Compound, Space group, System, observed, Functional, Remark, Hole mass (harmonic mean over directions) [m_e]
Ba2PCl, R-3m, -, -, r2SCAN, doubtful, 1.701
hexagonal cadmium(II) selenide, -, at 1 GPa, CdSe (P63mc) at ambient pressure: hole mass 0.6 m_e, revPBE, -, 0.211